Calculations on PbDy2Te4 [Pnma] with r2SCAN+rVV10 yield a bulk modulus B$_{0}$ of 41 GPa.
Calculations on the (210) surface plane of Ba$_{2}$LaPaO$_{6}$ [Fm$\bar{3}$m, #225] with r2SCAN yield a surface energy γ of 0.74 J/m².
Calculations on the point defect Cl$_{\mathrm{i}}$ in alpha-PbO2-type tin dioxide with r2SCAN, against HSE06's band edges yield an ionisation energy of the defect's deepest level with respect to the closer band edge of 0.90 eV.
With DD-r2SCANH with spin-orbit coupling, we obtain for Y$_{6}$TeO$_{12}$ [R$\bar{3}$, #148] a bandgap difference (lowest direct − fundamental, DD-r2SCANH) of 0.15 eV.
With r2SCAN, we obtain for iron dititanate [C2/c, #15] an enthalpy of formation of -2.82 eV atom⁻¹.
Calculations on Mg$_{3}$BeSe$_{4}$ [I$\bar{4}$2m, #121] with r2SCAN+rVV10 yield a shear modulus of elasticity of 23 GPa and an elastic modulus of 60 GPa.
Calculations on Mg$_{6}$Ni$_{16}$Si$_{7}$ [Fm$\bar{3}$m, #225] with r2SCAN+rVV10 yield a magnetic moment per atom of 0.00 μB/atom.
With the study of a defect (r2SCAN, against HSE06's band edges), we obtain for the point defect Zn$_{\mathrm{i}}$ in Sr$_{6}$CaSn(BO$_{3}$)$_{6}$ [R$\bar{3}$, #148] a ΔE$_{f}$ of the defect at midgap under optimal growth conditions for its formation of 2.61 eV and a midgap interstitial formation energy E$_{form}$ relative to the elemental phase of 2.37 eV.
Calculations on La2RhGe3 [P6/mmm] with r2SCAN yield a magnetic moment per atom of 0.00 μB/atom.
Calculations on Pb5Cu2(CO3)(SO4)3(OH)6 [Pmn21] with r2SCAN yield a calculated E$_{gap}$ of 1.92 eV.
With r2SCAN+U, we obtain for NiTeO$_{4}$ [P2$_{1}$/c, #14] a mass density of 6.29 g/cm3 and an energy above the lowest-energy combination of other phases of -55 meV atom⁻¹.
With DD-r2SCANH with spin-orbit coupling, we obtain for strontium orthoborate [R$\bar{3}$c, #167] a calculated E$_{gap}$ of 8.15 eV.
With r2SCAN, we obtain for Cu2SnSe2S [Cc] a magnetic moment per atom of 0.00 μB/atom.
Calculations on spinel Ni2CoO4 [Fd-3m] with r2SCAN yield a mass density of 5.95 g/cm3, an energy above the lowest-energy combination of other phases of -27 meV atom⁻¹, an E$_{coh}$ of 4.86 eV atom⁻¹ and a Fermi-level density of states of 0.27 per eV per atom.
With HSE06 with spin-orbit coupling where it matters, at 300 K, we obtain for indium metaphosphate [Cc, #9] a HSE06 electron DOS mass of 0.59 mₑ.
With r2SCAN, we obtain for ScZr$_{2}$Ga$_{2}$ [P4/mbm, #127] a magnetic moment per atom of 0.21 μB/atom.
With r2SCAN, we obtain for Mg2Pb [Fm-3m] a magnetic moment per atom of 0.00 μB/atom.
With r2SCAN, we obtain for La$_{2}$SbH$_{3}$ [P$\bar{3}$m1, #164] a magnetic moment per atom of 0.00 μB/atom.
With r2SCAN, we obtain for the (1-10) surface of Pb15Tm8SnSb8O48 [P1] a surface energy γ of 0.82 J/m².
With r2SCAN, we obtain for the (100) surface plane of cubic iron diselenide (spin-paired calculation) an ionisation energy of 5.13 eV.
Calculations on c-zirconia with r2SCAN yield an electron polaron level below the CBM of 0.96 eV, an electron self-trapping energy of 0.07 eV and a Zr-centered electron polaron level depth of 0.96 eV.
Calculations on Y$_{4}$HfN$_{5}$ [I4/m, #87] with r2SCAN yield an enthalpy of formation of -1.97 eV atom⁻¹.
Calculations on ordered Ga$_{0.2}$Al$_{0.8}$Sb [Imm2, #44] with RPBE yield a RPBE ΔE$_{ads}$(*H) of 0.50 eV.
Calculations on the (11$\bar{2}$0) surface plane of BaMg$_{6}$O(PO$_{4}$)$_{4}$ [R$\bar{3}$m, #166] with r2SCAN yield an ionisation energy of 6.43 eV.